formula & space group & functional & result \\
\hline
CoCu2In & P4/mmm & PBEsol & elastic constant C33 221.6 GPa; elastic constant C44 86.30 GPa; Drude plasma energy (mean over directions) 3.823 eV; Drude plasma energy (in the basal plane) 4.233 eV; Drude plasma energy (along c) 2.829 eV; resistivity times mean free path, ρλ (mean over directions) 15.71 10⁻¹⁶ Ω m² \\
NiCuS2 & P-4m2 & LDA & elastic constant C33 50.44 GPa; elastic constant C44 11.49 GPa; highest zone-centre vibration of the computed cell 341.4 cm⁻¹; Poisson's ratio (Hill average) 0.302 \\
Nb4V2C3 & P31m & HSE06 & elastic constant C33 451.8 GPa; elastic constant C44 72.86 GPa; Poisson's ratio (Hill average) 0.327; longitudinal speed of sound in a polycrystal 7.133 km/s; transverse speed of sound in a polycrystal 3.617 km/s; elastic Debye temperature 515.7 K \\
Pb3HgS4 & P4/mmm & HSE06 & elastic constant C33 128.6 GPa; elastic constant C44 18.78 GPa; Poisson's ratio (Hill average) 0.281; longitudinal speed of sound in a polycrystal 3.439 km/s; transverse speed of sound in a polycrystal 1.900 km/s; elastic Debye temperature 214.5 K \\